Computed values

Task: estimate the harmonic transition-state theory on rev-vdW-DF2 result for the loss of one H atom from adsorbed CH₃C(C)CH to the Ni(111) surface, leaving CH₃C(C)C* and H* (remark: this method missed its lab check on barriers).
Answer: log10(kf/s⁻¹) at 200 °C 6.3, log10(kf/s⁻¹) at 300 °C 7.5, log10(kf/s⁻¹) at 400 °C 8.4 and base-10 logarithm of the per-site reverse rate constant in s⁻¹ at 300 °C and unit coverages 7.7

Q: What does PBEsol at r2SCAN's lattice give for a C_Si center in beta-Si₃N₄ (P6₃/m, hexagonal) (charge 0, Cs symmetry, local vibrational mode: the highest of 3, in a phonon gap) (remark: its lab check passed, but had no case like this)?
A: The harmonic frequency is 808 1/cm.

Task: estimate the r2SCAN+rVV10 result for an inhibitor layer of aniline (bound by aniline → C6H6N* + ½ H2) on clean Co(0001) (1.47 nm² cell) (remark: this method missed its lab check on layers' densities and losses).
Answer: maximum coverage before sites run out or added molecules gain over 1.2 eV less than the first 2.0 molecules per nm²

Q: What does r2SCAN+rVV10 give for a coherent epitaxial Zr layer on clean TiC(100) (remark: this method missed its lab check on wetting)?
A: The energy per atom to add ML 1, referenced to strain-free bulk metal (negative if wetting) is -0.12 eV, the per-atom energy of added monolayer 2 with the unstrained bulk metal as zero is -0.09 eV, the per-atom energy of added monolayer 3 with the unstrained bulk metal as zero is 0.09 eV, the surface energy change Δγ at 1 ML, with the film metal referenced to its bulk is -0.20 J/m^2 and the binding energy per atom of the first monolayer relative to free atoms (positive = bound) is 6.07 eV.